Simulation summary

Calculations on an isolated Au solute atom in cubic ScZr$_{6}$N$_{8}$ (Fm$\bar{3}$m) with r²SCAN yield an Au solution energy E$_{sol}$ of 2.02 eV, an Au solution enthalpy at saturation of 2.02 eV and a misfit volume of Au of 8.9 Å³.
With r²SCAN, we obtain for cubic Mn$_{2}$Fe$_{21}$B$_{6}$ (Fm$\bar{3}$m) (remark: the magnetic order is undecided) a largest site-resolved magnetic moment of 3.81 Bohr magnetons, a saturation magnetisation μ_0M_s of 1.61 T, a magnitude of the spin polarization at the Fermi level of 29 % and a FM stabilisation energy against the most favourable competing order of -11 meV per magnetic atom.
Calculations on the (111) face of DyCo4In (#216) with r²SCAN yield an energy of fluorine adsorption with the regularized-restored SCAN (r²SCAN) functional of -2.306 eV.
Calculations on Ca(SCN)2 (C2/c) with r2SCAN+rVV10 yield a formation energy per atom of -0.54 eV atom⁻¹.
Calculations on orthorhombic MgZnSeS (Pna2$_{1}$) with r2SCAN+rVV10 yield a magnetic moment of 0.00 μ_B/atom.
With r²SCAN, we obtain for hexagonal Zr$_{6}$NiBi$_{2}$ (P$\bar{6}$2m) a volumetric mass density of 8.53 g/cm3, a signed distance to the hull of all other phases (positive above) of -55 meV atom⁻¹, an atomisation energy per atom of 5.26 eV atom⁻¹ and a DOS at E$_{F}$ of 0.72 per eV per atom.
With r²SCAN, we obtain for orthorhombic Sr$_{2}$Sn (Pnma) (temperature: 300) a phonon thermal conductivity along the c axis at 300 K from r2SCAN Boltzmann transport calculations of 1.06 W/(m·K).
Calculations on orthorhombic copper cadmium germanium sulfide with DD-RSH-CAM with spin-orbit coupling yield a computed band-gap energy of 2.21 eV. In the lab, Cu2CdGeS4 (Pmn21) shows a band gap of 2.05 eV (orthorhombic).
Calculations on a substitutional Sb impurity at the Te site in monoclinic Ag$_{2}$CdSiTeSe$_{3}$ (Cm) with the study of a defect (r2SCAN+rVV10, against HSE06's band edges) yield a ΔE$_{f}$ of the defect at midgap under optimal growth conditions for its formation of 0.92 eV.
With r²SCAN, we obtain for triclinic Sr$_{2}$NiTeO$_{6}$ (P$\bar{1}$) a largest site-resolved magnetic moment of 1.65 Bohr magnetons, a saturation magnetisation μ_0M_s of 0.00 T and a FM stabilisation energy against the most favourable competing order of -32 meV per magnetic atom.
Calculations on the rhombohedral Sc$_{4}$N$_{3}$ (0001) surface (R$\bar{3}$m) with r²SCAN yield a work function φ of 4.71 eV.
Calculations on half-Heusler YNiSb with r²SCAN (remark: another defect is cheaper) yield an energy cost of the most favourable interchange of two atoms of different species of 7.10 eV.
Calculations on the (021) surface of HgZn15Si8O40 (P1) with r²SCAN yield a γ$_{surf}$ of 0.68 J/m^2.
With r²SCAN, we obtain for the (510) surface of TiTa2Nb2 (C2/m) (remark: on (510), next to Nb and Ti) a NH$_{3}$ dissociated-state energy with the fragments next to each other (r2SCAN meta-GGA) of -2.78 eV.
Calculations on orthorhombic dicobalt germanide (Pnma) with RPBE (remark: on (013)) yield a double-layer capacitance (RPBE) of 16.1 μF/cm² and an E$_{pzc}$ from RPBE of -0.11 V.
Calculations on the (100) surface of Pb (Fm-3m) with r2SCAN+rVV10 yield a γ$_{surf}$ of 0.48 J/m^2. Measurements on Pb (fcc, Fm-3m) find a mean surface energy of 0.56 J/m².
With RPBE, we obtain for the eta-Hf$_{3}$N$_{2}$ (0001) surface (R$\bar{3}$m) (slab: large) a H adsorption energy (RPBE) of -1.192 eV.
Calculations on Sc3S4 (I4/mmm) with r²SCAN yield a formation energy per atom of -2.17 eV atom⁻¹.
Calculations on orthorhombic ordered GaSe$_{0.5}$S$_{0.5}$ (Pnma) with r2SCAN+D4 yield a bulk modulus K of 32 GPa.
With r2SCAN+rVV10, we obtain for the tetragonal Ca$_{2}$Au$_{2}$Bi (210) surface (P4/mbm) a γ$_{surf}$ of 0.91 J/m^2.
With r²SCAN, we obtain for a Sb interstitial defect in linnaeite (tricobalt tetrasulfide) a M$_{tot}$(host cell + one Sb atom) − M$_{tot}$(host cell) of 1.06 Bohr magnetons.
With r2SCAN+rVV10, we obtain for monoclinic Zn$_{3}$In$_{2}$F$_{8}$ (C2/m) a volumetric mass density of 4.48 g/cm3, a signed distance to the hull of all other phases (positive above) of 62 meV atom⁻¹ and an atomisation energy per atom of 3.68 eV atom⁻¹.
With r²SCAN, we obtain for cubic calcium hexafluorosilicate (Fm$\bar{3}$m) a rigidity modulus of 29 GPa and a Young's modulus of elasticity of 76 GPa.
With r2SCAN+rVV10, we obtain for monoclinic Hg$_{2}$Sn$_{2}$SbP$_{3}$ (C2) a computed band-gap energy of 0.00 eV.
With HSE, we obtain for monoclinic La$_{2}$WN$_{3}$ (C2/m) a computed band-gap energy of 0.00 eV.
With r²SCAN, we obtain for monoclinic ordered In$_{0.25}$Ga$_{0.75}$N (Cm) a magnetic moment of 0.00 μ_B/atom.
Calculations on the tetragonal triiron boride (100) surface (I$\bar{4}$) with r²SCAN yield a work function φ of 4.26 eV.
Calculations on the (11-1) surface of Rb3Bi2I6Br3 (P21/c) with r2SCAN+rVV10 yield a γ$_{surf}$ of 0.20 J/m^2.
With r2SCAN+rVV10, we obtain for the monoclinic Cu$_{2}$HgSnTeSe$_{3}$ (001) surface (Cm) a γ$_{surf}$ of 0.41 J/m^2.
Calculations on Sc4SbS3 (C2/m) with r2SCAN+rVV10 yield a volumetric mass density of 4.27 g/cm3, a signed distance to the hull of all other phases (positive above) of 72 meV atom⁻¹, an atomisation energy per atom of 5.45 eV atom⁻¹ and a DOS at E$_{F}$ of 0.48 per eV per atom.
Calculations on Ca23GaSn4O32 (Cm) with r2SCANh (remark: the magnetic order is undecided) yield a largest site-resolved magnetic moment of 0.16 Bohr magnetons and a saturation magnetisation μ_0M_s of 0.01 T.
With r²SCAN, we obtain for orthorhombic Mg$_{6}$Ir (Cmcm) a formation energy per atom of -0.19 eV atom⁻¹.